We ran r²SCAN+rVV10 on Sn single atom + V_S(top) in free-standing 1T-TiS2 monolayer (where it lands from below) (remark: the spin state depends on the k-mesh) and found that its local magnetic moment on the Sn atom from Hirshfeld partitioning is 0.01 μ_B and its total spin moment M_tot is 3.02 μ_B.
We ran r²SCAN+rVV10 on one Sn atom on free-standing monolayer 1T-ZrS2 with two S vacancies, one in each face and as close as they can be (where it lands) (remark: the spin state depends on the k-mesh) and found that its local magnetic moment on the Sn atom from Hirshfeld partitioning is 0.01 μ_B and its total spin moment M_tot is 4 μ_B.
When one Sn atom adsorbed on free-standing monolayer graphene with a pentagon-heptagon grain boundary of tilt angle 21.8° (at the transition state for passing through) is calculated with r²SCAN+rVV10 (remark: the spin state depends on the k-mesh), the local magnetic moment on the Sn atom from Hirshfeld partitioning is 0.04 μ_B and the total spin moment M_tot is 1 μ_B.